Simulation summary

* hydroxylated α-cristobalite SiO2(101) with 4.9 single silanols per nm², reaction O-Cu(dmap)* + H2O → O-Cu(OH)* + Hdmap (co-reactant's ligand exchange; following O-H* + Cu(dmap)2 → O-Cu(dmap)* + Hdmap; the grafted Cu is bonded to one O and one OH of the surface; dmap = 1-dimethylamino-2-propoxo), slab model with a 1.63 nm² lateral cell: HSE06-D3(BJ)//r2SCAN+rVV10 (remark: not checked against measurements; the reference surface relaxed to a lower form) reactant adsorption energy (negative if bound) -0.72 eV, E_rxn (separated products vs. separated reactants) 1.37 eV, energy of the adsorbed products relative to the separated reactants, before desorption -0.12 eV, desorption energy of the gaseous product 1.48 eV
* adsorbate-free Si(111) 2×2 reconstruction with adatoms and rest atoms, etch step CF3I(g) → CF3 (on 1 Si) + I (on 1 Si) (CF3I breaking its C-I bond), periodic surface cell, 1.54 nm² in area: RPBE//r2SCAN+rVV10 (remark: not checked against measurements) reactant adsorption energy before reaction (negative means binding) -0.18 eV, reaction energy relative to the separated reactants -2.41 eV